Calculated properties

## TiWO5 (C2)
PET-OMat-S+D3(BJ) (machine-learned potential) results
volume per atom: 11.4 A^3/atom